Computed values

| crystal | symmetry | experiment | theory | sound velocity, longitudinal [km/s] | transverse elastic wave velocity [km/s] | Debye temperature [K] |
|---|---|---|---|---|---|---|
| Tl-2212 | I4/mmm, No. 139 | Debye temperature 250 K (calorimetric, low-temperature limit, approximate) | PBEsol | 4.60 | 2.54 | 344 |